Crystal, Space group, Functional, Remark, RPA energy of the ferromagnetic state relative to the most stable antiparallel order [meV per magnetic atom]
CaMnSe2, R-3m, derived from the RPA on the spins' coupling (on r2SCAN+U's orbitals), too small to rank the orders, -1.3
Fe15O16, P1, derived from the RPA on the spins' coupling (on r2SCAN+U's orbitals), -, 53
defect chalcopyrite Ga2MnSe4, -, derived from the RPA on the spins' coupling (on r2SCAN+U's orbitals), too small to rank the orders, 0.1
K2MnO3, Cmcm, derived from the RPA on the spins' coupling (on r2SCAN+U's orbitals), -, 27
delta-GeMn2O4, -, derived from the RPA on the spins' coupling (on r2SCAN+U's orbitals), -, 71
Al2FeO4, I4_1/amd, derived from the RPA on the spins' coupling (on r2SCAN+U's orbitals), -, 12
ZrV3O9, Cc, derived from the RPA on the spins' coupling (on r2SCAN+U's orbitals), too small to rank the orders, 0.5
heterosite FeO4P, -, derived from the RPA on the spins' coupling (on r2SCAN+U's orbitals), -, 47
AgCrS2, R3m, derived from the RPA on the spins' coupling (on r2SCAN+U's orbitals), too small to rank the orders, -1.1
FeKO2, Immm, derived from the RPA on the spins' coupling (on r2SCAN+U's orbitals), -, 211
VOF2, Cc, derived from the RPA on the spins' coupling (on r2SCAN+U's orbitals), -, 6.7